DFT results

According to r2SCAN+rVV10, a 2D slab of tungsten molybdenum telluride (WMoTe$_4$) [Cm] (3 layers) (remark: doubtful) has an electron affinity of 3.94 eV.

At the HSE06@PBE level, the (001) surface plane of NaCl-type KI (10.5 Å film) shows an electron affinity of 1.42 eV. In the lab, KI (Fm-3m) shows an electron affinity of 1.1 eV.

According to HSE06@PBE, the (100) surface plane of GeSi$_5$ [I$\bar{4}$m2] (3.9 Å film, hydrogen-capped) has an electron affinity of 2.63 eV.

According to DFT (PBEsol), the (11$\bar{2}$0) surface plane of Al$_3$As$_2$Sb [P3m1] (8.3 Å film) has an electron affinity of 4.32 eV.

At the HSE06 hybrid DFT level, the (100) surface plane of ThOSe [P4/nmm] (6.0 Å film) shows an electron affinity of 2.32 eV.

According to HSE06 hybrid DFT, the (110) surface of Pb4CdTe5 [I4/m] (7.1 Å film) has an electron affinity of 3.24 eV.

According to DFT (PBEsol), a 2D slab of HfSn$_3$Se$_3$S$_5$ has an electron affinity of 5.82 eV.

At the r2SCAN+D3(BJ) level, a 2D slab of In$_2$SeS [R3m] (1 layer) (remark: doubtful) shows an electron affinity of 4.41 eV.

At the DFT (PBEsol) level, a 2D slab of LiSbSe$_2$ shows an electron affinity of 4.44 eV.

At the PBE+D3(BJ) level, a 2D slab of SnGeSe$_4$ [P2/m] (1 layer) shows an electron affinity of 5.48 eV.

At the DFT (PBEsol) level, the (100) surface plane of Sr$_2$MgB$_2$O$_6$ [C2/m] (8.0 Å film) shows an electron affinity of 1.12 eV.

At the rev-vdW-DF2 level, a 2D slab of BN [P$\bar{6}$m2] (2 layers) (remark: doubtful) shows an electron affinity of 1.65 eV. In the lab, BN (cubic, F-43m) shows an electron affinity of -0.3 eV.

According to DFT-LDA, a sheet of Zn3CdCl8 [R-3m] (1 layer) has an electron affinity of 3.32 eV.

According to DFT (PBE), the (010) surface of α-SnS [Pnma] (6.0 Å film) has an electron affinity of 4.25 eV. As measured, SnS (Pnma) has an electron affinity of 3.65 eV (single crystal, 300 K, XPS and IPES).

At the HSE06@PBE level, a neutral S antisite on the Mo site in a sheet of molybdenum sulfide (MoS$_2$) (under +1.5% of biaxial strain in its plane, 36-atom cell) shows an electron affinity of 4.74 eV.

At the HSE06@PBE level, a 2D slab of molybdenum selenide (MoSe$_2$) shows an electron affinity of 3.48 eV.